According to r2SCAN, Zr2TaFe(110) (P4mm, tetragonal) (film 4.4 angstroms in thickness) has a work function of 4.06 eV.